DFT results

crystal & space group & system & theory & remark & directional harmonic mean hole mass ⟨1/mh*⟩⁻¹ [m_e] \\
\hline
ZrP2O6H2 & P-3m1, #164 & -0.8% biaxial strain in the (0001) plane & rev-vdW-DF2 & doubtful & 1.875 \\
C2N2O6S2 & C2/c, #15 & at 3 GPa & r2SCAN+D3(BJ) & doubtful & 6.084 \\
CH4N2Se & P4/nmm & at 1 GPa & PBEsol+D3(BJ) & - & 1.570 \\
Mg2AgCl5 & Cmcm, #63 & - & r2SCAN meta-GGA & doubtful & 7.787 \\
K2H2Te & C2/c, #15 & - & HLE17 & doubtful & 3.434 \\
θ-Al2O3 & C2/m & - & r2SCAN meta-GGA & - & 4.023 \\
ordered BaI1.5Br0.5 & P-3m1, #164 & - & HSE06 hybrid DFT & - & 0.774 \\
CuNCO & Cm & - & TASK & doubtful & 3.748 \\
Y5AgSe8 & I-4 & - & vdW-DF2 & doubtful & 1.520 \\
RbBrCl2 & R-3m, #166 & -2% biaxial strain in the (0001) plane & rMGGAC & doubtful & 2.462 \\
MgIn2SiN4 & I-42m, #121 & - & LAK & - & 1.110 \\
C8H6Te2 & P21/c, #14 & at 2 GPa & r2SCAN+D3(BJ) & - & 0.764 \\